Computed values

SrTi₅O₁₁ (strontium titanium oxide) (Pnma, #62)
functional: DFT (r2SCAN)
D_calc: 4.05 g cm⁻³
energy relative to competing phases: 5 meV atom⁻¹
cohesive energy per atom: 6.68 eV atom⁻¹

CaCu₃Sn₄O₁₂ (calcium copper tin oxide) (Im3̄, #204)
functional: r2SCAN+U
average linear thermal expansion coefficient at 300 K from r2SCAN+U in the full quasi-harmonic approximation: 6.3 ppm/K
fraction of the positive contribution to thermal expansion canceled by modes with negative Grüneisen parameters at 300 K (r2SCAN+U): 0.00 %

Y₂TeS₂ (Immm, #71)
functional: DFT (r2SCAN)
lattice thermal conductivity along the most conductive direction at 300 K (BTE, r2SCAN): 6.10 W/(m K)

intermetallic BaInSn (P3m1, #156), spin-orbit: if heavy
functional: the Boltzmann equation for a metal (on r2SCAN's electron-phonon coupling, with PBEsol's spin-orbit correction)
ρph(300 K) from r2SCAN with any SOC correction: 96.57 μΩ-cm
electrical resistivity due to phonon scattering at 300 K in the direction of highest conductivity (r²SCAN plus any spin-orbit coupling correction): 91.17 μΩ-cm
r2SCAN electrical resistivity anisotropy ratio (max/min, including any SOC correction): 1.20
electron mean free path λ at 300 K (r2SCAN, with any SOC correction): 3.2 nm
electron Drude lifetime τD at T = 300 K from r2SCAN, with spin–orbit correction if any: 5.1 fs
300 K resistivity of 8-nm-wide square nanowires from r2SCAN, corrected for spin-orbit interaction where applicable: 125.6 μΩ-cm